When an O atom (bonded to 1 In and 3 Zn; 3.27 Å from the defect) at an O vacancy (charge 0; the missing O was bonded to 1 In, 1 Ga and 2 Zn; nearest metals Zn at 1.6 Å, Ga at 1.8 Å, Zn at 1.8 Å, In at 2.9 Å and Zn at 3.4 Å) in amorphous 2:1:2 indium-gallium-zinc oxide is calculated with DFT (r2SCAN) (remark: such values missed their lab check; a learned potential made the glass), the quadrupole coupling C_Q of ¹⁷O is -1.84 MHz and the field-gradient asymmetry η is 0.80. We ran HSE06 on r²SCAN geometries on an O atom (bonded to 1 In, 1 Ga and 2 Zn; 3.92 Å from the defect) at an O vacancy holding one H (charge -1; as H on metal; the missing O was bonded to 1 In, 1 Ga and 2 Zn; nearest metals Ga at 1.7 Å, Zn at 2.0 Å, Zn at 2.4 Å, In at 3.1 Å and Ga at 3.2 Å) in InGaZnO4 in the amorphous phase (remark: such values missed their lab check; a learned potential made the glass; it may ionize in a larger cell; metals trap two of the electrons, and in HSE06 such forms are almost never as stable as charge +1) and found that its quadrupole coupling C_Q of ¹⁷O is 3.57 MHz. When an O atom (bonded to 2 Ga and 1 Zn; 3.11 Å from the defect) at interstitial H (charge -1; as H on metal; nearest metals Zn at 1.6 Å, Zn at 1.8 Å, In at 2.9 Å, Zn at 3.0 Å and In at 3.3 Å) in amorphous In-Ga-Zn oxide (In:Ga:Zn = 1:1:4) is calculated with HSE06 on r²SCAN geometries (remark: such values missed their lab check; a learned potential made the glass; usually not the lowest form at this charge), the quadrupole coupling C_Q of ¹⁷O is 4.92 MHz. We ran LAK on r²SCAN geometries on an O atom (bonded to 1 In and 2 Ga at 1.87 to 2.24 Å) in amorphous In-Ga oxide (In:Ga = 1:1) (defect-free, quenched sample 3) (remark: such values missed their lab check; a learned potential made the glass) and found that its quadrupole coupling C_Q of ¹⁷O is 5.16 MHz. When an O atom (neighbours Ga at 1.92 Å (which has 5 O), In at 2.09 Å (5 O), In at 2.16 Å (6 O), In at 2.47 Å (5 O); 3.69 Å from the defect) at an O vacancy (charge +2; the missing O was bonded to 2 In and 2 Ga; nearest metals In at 2.2 Å, Ga at 2.2 Å, Ga at 2.3 Å, In at 2.4 Å and In at 3.0 Å) in amorphous 3:2:1 indium-gallium-zinc oxide is calculated with LAK on r²SCAN geometries (remark: such values missed their lab check; a learned potential made the glass; includes a lasting rearrangement of the glass), the quadrupole coupling C_Q of ¹⁷O is 2.96 MHz and the field-gradient asymmetry η is 0.67. When an O atom (bonded to 2 In and 2 Ga at 1.87 to 2.47 Å) in amorphous In-Ga-Zn oxide (In:Ga:Zn = 4:2:3) (defect-free, quenched sample 3) is calculated with r²SCAN with semicore states (remark: such values missed their lab check; a learned potential made the glass), the quadrupole coupling C_Q of ¹⁷O is -2.71 MHz. When an O atom (of a hydroxyl; neighbours Zn at 2.01 Å (which has 4 O), In at 2.13 Å (6 O), In at 2.63 Å (5 O); H at 0.973 Å; 0.97 Å from the defect) at interstitial H (charge -1; as a hydroxyl; nearest metals In at 2.5 Å, Zn at 2.7 Å, In at 2.7 Å, In at 2.8 Å and In at 3.1 Å) in amorphous 3:1:1 indium-gallium-zinc oxide is calculated with DFT (r2SCAN) (remark: such values missed their lab check; a learned potential made the glass; it may ionize in a larger cell; metals trap two of the electrons, and in HSE06 such forms are almost never as stable as charge +1; includes a lasting rearrangement of the glass), the quadrupole coupling C_Q of ¹⁷O is -6.60 MHz and the field-gradient asymmetry η is 0.76. When an O atom (bonded to 2 Ga and 1 Zn; 3.71 Å from the defect) at interstitial H (charge -1; as H on metal; nearest metals Zn at 1.8 Å, In at 1.8 Å, Ga at 2.6 Å, Zn at 2.9 Å and Zn at 3.0 Å) in amorphous 1:3:2 indium-gallium-zinc oxide is calculated with LAK on r²SCAN geometries (remark: such values missed their lab check; a learned potential made the glass; usually not the lowest form at this charge), the quadrupole coupling C_Q of ¹⁷O is 4.69 MHz.